DFT results

Task: estimate the ωB97M(2)//PBE0-D3(BJ) result for the gas-phase reaction MoO(OtBu)4 → MoO(OH)(OtBu)3 + Me2C=CH2 (remark: not checked against measurements).
Answer: ΔH_rxn at 298 K 64.2 kJ mol⁻¹

Task: estimate the r2SCAN+rVV10//PBE0-D3(BJ) result for the gas-phase reaction Al(CH3)BrCl → Al(CH3)Br + Cl (remark: not checked against measurements).
Answer: ΔrH(298 K) 486.1 kJ mol⁻¹